DFT results

Task: estimate the PBEsol + Boltzmann transport with electron-phonon scattering result for LiRuIn2 (Fm-3m) (remark: the same calculation in r2SCAN missed its lab check).
Answer: phonon-limited resistivity at 295 K 10.2 μΩ cm and electron mean free path at 295 K, as ρλ over the phonon-limited resistivity 9.65 nm